According to HSE06, GaInFr2Cl6 [Fm-3m, No. 225] has a theoretical E_g^dir of 3.09 eV, a theoretical band gap with SOC of 2.40 eV and a theoretical minimum direct band gap with spin-orbit coupling of 3.09 eV. At the r2SCAN+rVV10 level, NbAuRb2S4 [Fddd, No. 70] shows a theoretical E_g^dir of 1.97 eV and a theoretical band gap with SOC of 1.74 eV. At the HSE06 level, VInZn2O6 [C2/c, No. 15] shows a theoretical E_g^dir of 4.08 eV and a theoretical band gap with SOC of 4.04 eV. At the HSE06 level, Sb4O10SH2 [Pca2_1, No. 29] shows a theoretical E_g^dir of 4.65 eV, a theoretical band gap with SOC of 4.61 eV and a theoretical minimum direct band gap with spin-orbit coupling of 4.61 eV. According to r²SCAN, Cu2YbLa3O8 [P4mm, No. 99] has a theoretical E_g^dir of 0.52 eV and a theoretical band gap with SOC of 0.10 eV. At the HSE06 level, BaBe2SnCl8 [R-3] shows a theoretical E_g^dir of 4.85 eV, a theoretical band gap with SOC of 4.54 eV and a theoretical minimum direct band gap with spin-orbit coupling of 4.60 eV. According to r2SCAN+rVV10, C19H13BrOS [P-1] has a theoretical E_g^dir of 2.63 eV. According to HSE06, SnMg2SiAs4 [I-4, No. 82] has a theoretical E_g^dir of 1.89 eV, a theoretical band gap with SOC of 1.81 eV and a theoretical minimum direct band gap with spin-orbit coupling of 1.81 eV. According to HSE06, NiCuBiSe3 [P2_12_12_1, No. 19] has a theoretical E_g^dir of 1.13 eV, a theoretical band gap with SOC of 0.93 eV and a theoretical minimum direct band gap with spin-orbit coupling of 0.93 eV. At the HSE06 level, C16H28Co2N2O22P4 [P-1] shows a theoretical E_g^dir of 3.47 eV. At the GW (G0W0 from r2SCAN) level, Ca5Se4S [Immm] shows a theoretical E_g^dir of 4.27 eV, a quasiparticle residue at the top of the valence band of 0.79, a QP weight at the CBM of 0.81, a theoretical band gap with SOC of 3.92 eV and a theoretical minimum direct band gap with spin-orbit coupling of 4.17 eV. At the HSE06 level, CaSeO4 [P21/c] shows a theoretical E_g^dir of 6.16 eV and a theoretical band gap with SOC of 6.02 eV. At the HSE06 level, CuMg2F6 [P42/mnm] shows a theoretical E_g^dir of 4.51 eV. At the HSE06 level, ScNiKCl6 [P312, No. 149] shows a theoretical E_g^dir of 4.91 eV. According to HSE06, SrGe3Cl8 [Cm, No. 8] has a theoretical E_g^dir of 3.29 eV and a theoretical band gap with SOC of 3.23 eV. According to r2SCAN+rVV10, C14H9BrOS [P2_1, No. 4] has a theoretical E_g^dir of 3.41 eV.